DFT results

## α-cristobalite SiO2(101) with 4.9 Si-CH3 per nm², C atom (in C4F6; bonded to 2 F and C, and to C of the surface) of reacted hexafluorobutadiene (turned into C5H3F6 (with CH3 from the slab, on Si)), coverage 0.61 per nm²
r²SCAN ΔSCF on r²SCAN+rVV10 geometries results
remark: its lab check passed, but had no case like this; other products may be lower
C 1s binding energy (referenced to the vacuum level of the adsorbate-free surface, calibrated to one measured line): 294.76 eV